Computed values

Q: What does DFT-r2SCAN give for P_C at the Si-core 90° Shockley partial in the basal plane of SiC (No. 186) (4H polytype, Burgers vector 1/3⟨1-100⟩, line along ⟨11-20⟩, glide plane (0001), core structure: glide set, with the double-period reconstruction, one defect per 12.3 Å of line)?
A: The nearest-neighbour distance of P in the bulk, charge state +1 is 2.15 angstrom and the net charge on the phosphorus atom from Löwdin population analysis, for the bulk defect with total charge +1 is -0.11 e.